r2SCAN+rVV10 predicts that a loss peak (mostly the Si-H stretch of SiH bonded to three Si) in the infrared difference spectrum (after less before, reacting groups only, field normal to the surface, 20 cm-1 line width) of the step H* + H* → H2(g) (at the two atoms of one dimer (Si-H and Si-H)) on otherwise clean Si(001)-2×1 (2.4 nm² cell) (remark: the product may have lower forms) has a band position (harmonic approximation) of 2169 cm⁻¹.